Computed values

DD-RSH-CAM gives a Ni_Co center in CoAsO4 (Pnc2) (1 in 4) (remark: doubtful) a theoretical largest eigenvalue gap in the neighborhood of the Fermi level of 2.029 eV. LMBJ predicts that Zn4S2SeTe (P3m1) has a theoretical largest eigenvalue gap in the neighborhood of the Fermi level of 1.714 eV and a theoretical energy gap between occupied and unoccupied states of 1.714 eV.